Compound, Space group, System, Theory, Remark, Spin density integrated over the atom's Voronoi cell [electrons]
4H-SiC, P63mc, "vacancy of Si, 4H polytype, charge -2, spin 1, on the quasi-cubic site of Si, about Cs symmetry, nucleus: Si with 4 C at 1.82 to 1.91 Å, 3.68 Å from the atom with the most spin, mean of 4 alike", DD-PBE0 on HSE06 geometries, not fully relaxed, 0.007
diamond cubic Si, Fd-3m, "C on Si's site next to interstitial F, charge 0, spin 1/2, about Cs symmetry, nucleus: Si with 4 Si at 2.33 to 2.39 Å, 2.39 Å from the atom with the most spin, mean of 2 alike", r²SCAN on HSE06 geometries, this charge is never the stable one; probably depends on the cell's size, 0.041